Simulation summary

Calculations on triclinic C4Br4S3 (P-1, #2) ((010) biaxial strain, ε = +1.5%) with HSE06+D3 yield an electron effective mass of 1.95 m_e. With PET-OMat-S (machine-learned potential), we obtain for cubic NbGa12 (Im-3, #204) a formation energy of 0.0 eV/atom. With PBEsol, we obtain for CaIr2In2 (I4/mmm) (+3% uniaxial strain along [001]) a volume of 21 Å³/atom. Calculations on Ga7AlSe5S3 (P3m1) (+0.75% biaxial strain in the (0001) plane) with HSE06+D3 yield a calculated smallest direct gap of 2.102 eV, an energy relative to the unstrained cell of 0.926 meV/atom and a mean in-plane stress, positive in tension of 0.950 GPa.